DFT results

When the etch step (*O)3Si(OH) + SF4(g) → (*O)3SiF + SF3(OH)(g) (SF4 replacing OH) on a-SiO2 surface, OH coverage 4.1 nm⁻² (at a site where one Si atom starts bonded to O at 1.59, O at 1.61, O at 1.64, O at 1.65 Å, 1.45 nm² cell) is calculated with RPBE//r2SCAN+rVV10 (remark: not checked against measurements; a better way to the gas may need less; one patch of a glass that a learned potential made; one site of one small amorphous model; the surface is metastable, as it has a lower form), the E_des of the gaseous product is -0.44 eV.